Simulation summary

A titanium-for-molybdenum substitution (Ti_Mo) in VMo2CrN4 [P-6m2, hexagonal] (1-in-8 replacement) was studied in PET-MAD-S 1.6 (machine-learned potential), where its substitution energy E_sub equals -2.59 eV.
Si substituting for As (site 1 of 3) in Pb2As3O6Br [P21/m] (1 in 12) was studied in r2SCAN+rVV10, where its substitution energy E_sub equals -1.29 eV.
Within r2SCAN+rVV10, Cl substituting for Te (site 2 of 2) in Ta2MoSe4Te2 [P3m1] (1 in 8) is found to have a substitution energy E_sub of -0.79 eV.
Within SevenNet-l3i5 (machine-learned potential), Al substituting for Mg (next to 5 Mg, 8 Rh and 1 Sc) in Mg4ScRh5 [P4/mmm] (1 in 16) is found to have a substitution energy E_sub of -1.35 eV.